monoclinic InGaZnO4 (indium gallium zinc oxide) in P2/m, Tc-for-Ga substitution, Ga and Zn ordered in rows, charge +2, spin 1, about Cs symmetry, nucleus: Tc with 5 O at 1.78 to 2.10 Å, part of the defect and with the most spin by HSE06 hybrid DFT (remark: transition-metal guests' couplings missed their lab check; the orbital term is left out, and may be large) → principal ⁹⁹Tc hyperfine value (smallest in size) -193 MHz, principal ⁹⁹Tc hyperfine value (middle in size) -387 MHz, principal ⁹⁹Tc hyperfine value (largest in size) -393 MHz, core-polarization part of the isotropic ⁹⁹Tc hyperfine coupling -77.5 MHz